According to LAK, Mg2Au (Pnma) (r2SCAN structure, axes b < a < c) has a G/A (ballistic) across (111) of 0.710 ×10¹⁵ S/m².
According to r2SCAN + spin-orbit coupling, orthorhombic Y$_2$Ir$_3$Ge$_5$ (No. 72) (r2SCAN structure, axes c < a < b) has a G/A (ballistic) across (001) of 0.193 ×10¹⁵ S/m², a G/A (ballistic) across (100) of 0.199 ×10¹⁵ S/m², a G/A (ballistic) across (010) of 0.192 ×10¹⁵ S/m², a G/A (ballistic) across (110) of 0.208 ×10¹⁵ S/m², a G/A (ballistic) across (101) of 0.196 ×10¹⁵ S/m² and a G/A (ballistic) across (011) of 0.198 ×10¹⁵ S/m².
At the r2SCAN level, tetragonal Pt$_2$CuAl (No. 123) (r2SCAN structure) shows a G/A (ballistic) across (001) of 0.430 ×10¹⁵ S/m², a G/A (ballistic) across (100) of 0.339 ×10¹⁵ S/m², a G/A (ballistic) across (110) of 0.331 ×10¹⁵ S/m², a G/A (ballistic) across (101) of 0.405 ×10¹⁵ S/m² and a G/A (ballistic) across (111) of 0.382 ×10¹⁵ S/m².
At the PBEsol level, tetragonal TlCu$_4$S$_3$ (No. 123) (r2SCAN structure) shows a G/A (ballistic) across (001) of 0.148 ×10¹⁵ S/m², a G/A (ballistic) across (100) of 0.330 ×10¹⁵ S/m², a G/A (ballistic) across (110) of 0.301 ×10¹⁵ S/m², a G/A (ballistic) across (101) of 0.312 ×10¹⁵ S/m² and a G/A (ballistic) across (111) of 0.293 ×10¹⁵ S/m².
At the HSE06 level, LaRh6Ge4 (P-6m2) (r2SCAN structure) shows a G/A (ballistic) across (0001) of 0.393 ×10¹⁵ S/m², a G/A (ballistic) across (10$\bar{1}$0) of 0.272 ×10¹⁵ S/m², a G/A (ballistic) across (11$\bar{2}$0) of 0.275 ×10¹⁵ S/m² and a G/A (ballistic) across (10$\bar{1}$1) of 0.353 ×10¹⁵ S/m².
At the PBEsol level, orthorhombic YAlSi (No. 63) (r2SCAN structure, axes a < c < b) shows a G/A (ballistic) across (111) of 0.437 ×10¹⁵ S/m².
According to HSE06, orthorhombic LaPdIn$_2$ (No. 63) (r2SCAN structure, axes a < c < b) has a G/A (ballistic) across (111) of 0.419 ×10¹⁵ S/m².
At the r2SCAN level, YMgCu4 (F-43m) (remark: not checked against measurements) shows a G/A (ballistic) across (001) of 0.528 ×10¹⁵ S/m², a G/A (ballistic) across (110) of 0.585 ×10¹⁵ S/m², a G/A (ballistic) across (111) of 0.585 ×10¹⁵ S/m² and a ⟨G/A⟩ in the ballistic limit, averaged over all plane normals of 0.570 ×10¹⁵ S/m².
At the HSE06 level, cubic Li$_2$AuIn (No. 216) (remark: not checked against measurements) shows a G/A (ballistic) across (001) of 0.778 ×10¹⁵ S/m², a G/A (ballistic) across (110) of 0.756 ×10¹⁵ S/m², a G/A (ballistic) across (111) of 0.774 ×10¹⁵ S/m² and a ⟨G/A⟩ in the ballistic limit, averaged over all plane normals of 0.768 ×10¹⁵ S/m².
At the LAK level, L12 LaTl$_3$ (No. 221) (r2SCAN structure) shows a G/A (ballistic) across (001) of 0.553 ×10¹⁵ S/m², a G/A (ballistic) across (110) of 0.561 ×10¹⁵ S/m² and a G/A (ballistic) across (111) of 0.552 ×10¹⁵ S/m².
According to r2SCAN, orthorhombic BiReO$_4$ (No. 63) (r2SCAN structure, axes a < c < b) has a G/A (ballistic) across (111) of 0.438 ×10¹⁵ S/m².
According to PBEsol, rhombohedral Au$_5$Sn (No. 155) (r2SCAN structure) has a G/A (ballistic) across (0001) of 0.470 ×10¹⁵ S/m², a G/A (ballistic) across (10$\bar{1}$0) of 0.644 ×10¹⁵ S/m², a G/A (ballistic) across (11$\bar{2}$0) of 0.639 ×10¹⁵ S/m² and a G/A (ballistic) across (10$\bar{1}$1) of 0.619 ×10¹⁵ S/m².
According to PBEsol, cubic Pd$_3$In (No. 221) (remark: not checked against measurements) has a G/A (ballistic) across (001) of 0.771 ×10¹⁵ S/m², a G/A (ballistic) across (110) of 0.796 ×10¹⁵ S/m², a G/A (ballistic) across (111) of 0.801 ×10¹⁵ S/m² and a ⟨G/A⟩ in the ballistic limit, averaged over all plane normals of 0.788 ×10¹⁵ S/m².
According to r2SCAN, orthorhombic TiP$_2$ (No. 62) (r2SCAN structure, axes b < a < c) has a G/A (ballistic) across (111) of 0.211 ×10¹⁵ S/m².
According to HSE06, orthorhombic Cu$_5$As$_2$ (No. 72) (r2SCAN structure, axes c < a < b) has a G/A (ballistic) across (001) of 0.511 ×10¹⁵ S/m², a G/A (ballistic) across (100) of 0.514 ×10¹⁵ S/m², a G/A (ballistic) across (010) of 0.490 ×10¹⁵ S/m², a G/A (ballistic) across (110) of 0.512 ×10¹⁵ S/m², a G/A (ballistic) across (101) of 0.517 ×10¹⁵ S/m² and a G/A (ballistic) across (011) of 0.501 ×10¹⁵ S/m².
According to r2SCAN + spin-orbit coupling, B20 CoSi (remark: not checked against measurements) has a G/A (ballistic) across (001) of 0.0645 ×10¹⁵ S/m², a G/A (ballistic) across (110) of 0.0651 ×10¹⁵ S/m², a G/A (ballistic) across (111) of 0.0665 ×10¹⁵ S/m² and a ⟨G/A⟩ in the ballistic limit, averaged over all plane normals of 0.0652 ×10¹⁵ S/m².
At the PBEsol level, orthorhombic Pd$_5$Al$_3$ (No. 55) (r2SCAN structure, axes c < a < b) shows a G/A (ballistic) across (111) of 0.435 ×10¹⁵ S/m².
At the PBEsol level, orthorhombic Rh$_2$Sb (No. 62) (r2SCAN structure, axes b < a < c) shows a G/A (ballistic) across (111) of 0.343 ×10¹⁵ S/m².
At the PBEsol level, hexagonal Pt$_2$Sn$_3$ (No. 194) (r2SCAN structure) shows a G/A (ballistic) across (0001) of 0.388 ×10¹⁵ S/m², a G/A (ballistic) across (10$\bar{1}$0) of 0.571 ×10¹⁵ S/m², a G/A (ballistic) across (11$\bar{2}$0) of 0.587 ×10¹⁵ S/m² and a G/A (ballistic) across (10$\bar{1}$1) of 0.558 ×10¹⁵ S/m².
At the r2SCAN level, rhombohedral HgTaS$_2$ (No. 166) (r2SCAN structure) (remark: without dispersion, so weakly bound layers or chains may lie too far apart; the lattice has imaginary phonons at 295 K in one or more functionals) shows a G/A (ballistic) across (0001) of 0.145 ×10¹⁵ S/m², a G/A (ballistic) across (10$\bar{1}$0) of 0.467 ×10¹⁵ S/m², a G/A (ballistic) across (11$\bar{2}$0) of 0.461 ×10¹⁵ S/m² and a G/A (ballistic) across (10$\bar{1}$1) of 0.464 ×10¹⁵ S/m².
At the HSE06 level, orthorhombic Pt$_3$Ge$_2$ (No. 63) (r2SCAN structure, axes a < c < b) shows a G/A (ballistic) across (111) of 0.683 ×10¹⁵ S/m².
According to r2SCAN, Mo2IrB2 (Pnnm) (r2SCAN structure, axes c < a < b) has a G/A (ballistic) across (111) of 0.473 ×10¹⁵ S/m².
According to r2SCAN, hexagonal HfReSi (No. 189) (r2SCAN structure) has a G/A (ballistic) across (0001) of 0.291 ×10¹⁵ S/m², a G/A (ballistic) across (10$\bar{1}$0) of 0.140 ×10¹⁵ S/m², a G/A (ballistic) across (11$\bar{2}$0) of 0.146 ×10¹⁵ S/m² and a G/A (ballistic) across (10$\bar{1}$1) of 0.271 ×10¹⁵ S/m².
According to r2SCAN, orthorhombic NbNiAs$_2$ (No. 62) (r2SCAN structure, axes b < a < c) has a G/A (ballistic) across (111) of 0.321 ×10¹⁵ S/m².